DFT results

| Compound | Symmetry | Case | Functional | Remark | Result |
|---|---|---|---|---|---|
| Ti2InC MAX phase | - | r2SCAN-relaxed structure | HSE06 hybrid DFT | - | product ρλ of resistivity and mean free path (constant mean free path, along a) 14.5 ×10⁻¹⁶ Ω m²; product ρλ of resistivity and mean free path (constant mean free path, along c) 82.9 ×10⁻¹⁶ Ω m²; product ρλ of resistivity and mean free path (constant mean free path, from the conductivity's mean over directions) 20.0 ×10⁻¹⁶ Ω m² |
| h-boron nitride | - | C_i defect | r2SCAN+rVV10 with HSE06 band edges | a lower state may be missing; the host's gap may be too narrow | transition level above valence band (+1/0) 1.83 eV; transition level below conduction band (+1/0) 3.69 eV; transition level above valence band (0/-1) 2.18 eV; transition level below conduction band (0/-1) 3.33 eV; transition level above valence band (-1/-2) 3.93 eV; transition level below conduction band (-1/-2) 1.59 eV |
| amorphous SiO2 with 4.1×10¹⁴ OH/cm² | - | bis(2,4-dimethylpentadienyl)ruthenium adsorbed, in-plane cell area 1.45 nm² | HSE06-D3(BJ)//r2SCAN+rVV10 | not checked against measurements; one patch of a glass that a learned potential made; the slab has a lower form | molecular adsorption energy (negative if bound) -1.37 eV |
| one H2 molecule on free-standing graphene with a divacancy whose 4 rim atoms are replaced by N | - | - | RPBE-D3(0) on r2SCAN+rVV10 geometries | r2SCAN+rVV10 missed its lab check on the few such cases measured; one such state, which may not be the lowest | energy relative to the free gas (dissociated and chemisorbed) -2.87 eV |
| free pair of neutral palladium and thallium atoms | - | state: lowest found, ratio: interaction energy / unscreened nuclear repulsion energy | scalar-relativistic r2SCAN | not checked against measurements; lacks spin-orbit coupling, which matters here | screening function (1.8 Å apart) 0.000234; screening function (2 Å apart) 3.29e-05; screening function (2.2 Å apart) -6.13e-05; screening function (2.4 Å apart) -0.000101 |
| initially clean Si(111)-(2×2) adatom–rest-atom surface after adsorption of 11.7 H atoms per nm² | - | removal of one surface atom as SiH4(g), 1.53 nm² slab cell | HSE06//r2SCAN+rVV10 | not checked against measurements; a rebuilt layer, which a real surface needn't reach; an upper bound | removal energy (at the easiest site found, with any ligands taken from the surface) 2.42 eV |
| Si3N4 (silicon nitride) | P63/m | β-Si3N4 type, pure shear stress on the (10-10) plane in the [-12-10] direction | r2SCAN meta-GGA | this method missed its lab check; the crystal gives way abruptly | ideal shear strength (first peak of the true stress) 29.0 GPa |
| non-crystalline InGaZnO4 | - | Zn atom (bonded to 4 O at 1.91 to 2.18 Å), quenched structure 5, no defects | LAK on r2SCAN geometries | such values missed their lab check; a learned potential made the glass | quadrupole coupling C_Q of ⁶⁷Zn 43.5 MHz |
| gaseous Cu(acac)(NH3)⁺ | - | cation of: (acetylacetonato)(ammine)copper | ωB97M-V//ωB97X-D3(BJ) | - | ground-state spin multiplicity 2 |
| S⁺ fragment ion production via e⁻ + WSF4 → WF4 + S⁺ + 2e⁻ in the gas phase | - | - | B2GP-PLYP-D3(BJ)//ωB97X-D3(BJ) | not checked against measurements | thermochemical threshold energy at 0 K 15.39 eV |
| gas-phase electron-impact dissociative ionization e + MoF4(NH2) → MoF4⁺ + NH2 + 2e | - | - | CCSD(T)//ωB97X-D3(BJ) | not checked against measurements; some of this molecule's thresholds have a large triples correction | thermochemical threshold energy at 0 K 12.60 eV |
| wurtzite AlN alloyed with B at 12.5% of the cation sites | - | fully relaxed, single Al42B6N48 SQS | r2SCAN+rVV10 | this method missed its lab check | optical permittivity perpendicular to c 4.30; optical permittivity along c 4.49 |
| bare molybdenum (110) substrate | - | band of the up-and-down vibration of H bonded to three Mo (mixed with the in-plane vibration of H bonded to three Mo; one mode per cell) at the reacting site after the step NH3 → NH2* + H* (NH3 dissociates at a bond to H), 1.1 nm² per periodic cell | r2SCAN+rVV10 | the product may have lower forms | share of the named motion in the band 66 % |
| ion-pair production in the gas phase (e + Co(CO)(NO) → Co(CO)⁺ + NO⁻ + e) | - | - | PBE0-D3(BJ)//ωB97X-D3(BJ) | not checked against measurements | thermochemical threshold energy at 0 K 8.76 eV |
| (110)-oriented ZnF2 surface | - | reaction ZnCl* + F* + HCl(g) → ZnCl2* + HF(g) at a top Zn atom (originally bonded to 5 F), 1.65 nm² slab cell | r2SCAN+rVV10 | not checked against measurements; a state may be metastable | reaction energy of the ligand's uptake -0.30 eV |
| self-trapped holes (a peroxide at charge +2) in amorphous In-Ga oxide (In:Ga = 1:1) | - | on atoms within a few Å of an O site at the top of the valence band, originally bonded to Ga at 1.88 Å, In at 2.06 Å, In at 2.08 Å, Fermi level at the conduction band minimum, against the perfect film | r2SCAN meta-GGA | a learned potential made the glass; not checked against measurements, and a related check on crystals missed; one site in one model; the holes would rather be in the valence band | formation energy (charge +2) 3.00 eV |